DFT results

InGaZnO₄ quenched into the amorphous state at 270 K ps⁻¹, O atom (bonded to 1 In, 1 Ga and 1 Zn; 3.97 Å from the defect) at interstitial H (charge -1; as a hydroxyl; nearest metals Zn at 2.6 Å, In at 2.7 Å, In at 2.7 Å, In at 2.7 Å and In at 2.9 Å)
functional: HSE06 on r2SCAN geometries
remark: such values missed their lab check; a learned potential made the glass; it may ionize in a larger cell; metals trap two of the electrons, and in HSE06 such forms are almost never as stable as charge +1
quadrupole coupling C_Q of ¹⁷O: -5.23 MHz